First-principles data

We ran r2SCAN+rVV10//rev-vdW-DF2 on WCl6* + H* → WCl5* + HCl* on W(110) (remark: the same calculation in rev-vdW-DF2 missed its lab check; only an estimate, as no saddle converged; further bonds break past the saddle) and found that its reaction barrier referenced to the separately adsorbed reactants is 0.39 eV.